Calculated properties

r2SCAN+rVV10 run on Mo (110) bonded to TiN (110) finished: W_sep = 3.85 J/m^2, metal–substrate work of adhesion Wa (not exceeding 2σ_metal) = 3.85 J/m^2, Young contact angle θY = 81.7 deg, interface distance d_int = 1.96 Å
r2SCAN+rVV10 run on trigonal CaI₂ (0001)/orthorhombic RuSb₂ (110) stack finished: W_sep = 0.196 J/m^2, shortest interatomic distance across the interface = 3.72 Å, interfacial dipole energy = -0.184 eV
r2SCAN+rVV10 run on fcc Al (111)/L12 NbRh₃ (111) stack finished: W_sep = 4.92 J/m^2, shortest interatomic distance across the interface = 2.51 Å, work function of the film minus that of the substrate = -0.981 eV
r2SCAN+rVV10 run on cubic PbS (110)/monoclinic ScTaO₄ (110) stack finished: W_sep = 0.549 J/m^2, shortest interatomic distance across the interface = 2.38 Å, interfacial dipole energy = -0.111 eV
r2SCAN+rVV10 run on Fm-3m Pt(110) on I4/mmm La2BiO2(103), fit 4 finished: W_sep = 2.34 J/m^2, shortest interatomic distance across the interface = 2.09 Å, work function of the film minus that of the substrate = 1.72 eV
r2SCAN+rVV10 run on cubic SrF₂ (110)/perovskite YScO₃ (001) stack finished: W_sep = 1.06 J/m^2, shortest interatomic distance across the interface = 2.24 Å, interfacial dipole energy = -1.88 eV
r2SCAN+rVV10 run on hexagonal Hf (0001)/hexagonal GaN (112̄0) stack, lattice match 4 (remark: this method failed a lab check: work of separation) finished: W_sep = 3.25 J/m^2
r2SCAN+rVV10 run on Fm-3m LiI(100) on P63mc CdS(10-10) finished: W_sep = 0.415 J/m^2, shortest interatomic distance across the interface = 2.36 Å, interfacial dipole energy = -0.616 eV
r2SCAN+rVV10 run on Fm-3m KI(100) on P4/mmm K2PdCl4(001) finished: W_sep = 0.184 J/m^2, shortest interatomic distance across the interface = 3.23 Å, interfacial dipole energy = 2.47 eV
r2SCAN+rVV10 run on rhombohedral MgB₉N (0001)/rhombohedral LaAlO₃ (0001) stack finished: W_sep = 1.54 J/m^2, shortest interatomic distance across the interface = 1.40 Å, interfacial dipole energy = 0.609 eV
r2SCAN+rVV10 run on F-43m BeTe(110) on P-4m2 Ga2AsP(100) [zincblende (110)] finished: W_sep = 1.60 J/m^2, shortest interatomic distance across the interface = 2.14 Å, interfacial dipole energy = -0.144 eV
r2SCAN+rVV10 run on cubic CsCl (110)/cubic RbAu (110) stack finished: W_sep = 0.570 J/m^2, shortest interatomic distance across the interface = 3.39 Å, interfacial dipole energy = -0.280 eV
r2SCAN+rVV10 run on rhombohedral LaAlO₃ (011̄2)/antiperovskite Sr₃BiN (100) stack, lattice match 3 finished: W_sep = 2.43 J/m^2, shortest interatomic distance across the interface = 2.09 Å
r2SCAN+rVV10 run on L21 Co₂FeAl (111)/c-BN (110) stack (remark: this method failed a lab check: work of separation) finished: W_sep = 2.25 J/m^2
r2SCAN+rVV10 run on cubic NaBr (100)/tetragonal Sr₂TiO₄ (001) stack finished: W_sep = 0.352 J/m^2, shortest interatomic distance across the interface = 2.36 Å, interfacial dipole energy = 0.910 eV
r2SCAN+rVV10 run on P42/mnm GeO2(100) on P63/m Si3N4(10-10), fit 2 finished: W_sep = 1.08 J/m^2, shortest interatomic distance across the interface = 1.76 Å, interfacial dipole energy = -1.65 eV
r2SCAN+rVV10 run on Fe (110) bonded to SrO-terminated SrTiO₃ (001) (remark: this method failed a lab check: a work of adhesion's change between two substrates) finished: W_sep = 1.13 J/m^2, metal–substrate work of adhesion Wa (not exceeding 2σ_metal) = 1.13 J/m^2, Young contact angle θY = 127 deg
r2SCAN+rVV10 run on trigonal MgCl₂ (0001)/rhombohedral InSe (0001) stack finished: W_sep = 0.178 J/m^2, shortest interatomic distance across the interface = 3.56 Å, interfacial dipole energy = -0.0548 eV
r2SCAN+rVV10 run on orthorhombic MoO₃ (100)/hexagonal GaN (112̄0) stack finished: W_sep = 0.946 J/m^2, shortest interatomic distance across the interface = 1.96 Å, interfacial dipole energy = 1.02 eV
r2SCAN+rVV10 run on Im-3m Fe(111) on Fm-3m Li2Te(111) (remark: this method failed a lab check: work of separation) finished: W_sep = 1.03 J/m^2
r2SCAN+rVV10 run on cubic BaF₂ (110)/cubic HfO₂ (110) stack finished: W_sep = 1.09 J/m^2, shortest interatomic distance across the interface = 2.12 Å, interfacial dipole energy = -2.23 eV
r2SCAN+rVV10 run on cubic KZnF₃ (100)/tetragonal Bi₂O₂Se (103) stack finished: W_sep = 0.949 J/m^2, shortest interatomic distance across the interface = 2.02 Å, interfacial dipole energy = 1.03 eV
r2SCAN+rVV10 run on tetragonal CrO₂ (101)/CsCl-type TmTl (111) stack, lattice match 2 finished: W_sep = 3.61 J/m^2, shortest interatomic distance across the interface = 2.03 Å, work function of the film minus that of the substrate = 1.65 eV
r2SCAN+rVV10 run on hexagonal Mg (0001)/cubic YMg (110) stack finished: W_sep = 1.64 J/m^2, shortest interatomic distance across the interface = 2.93 Å, work function of the film minus that of the substrate = 0.0928 eV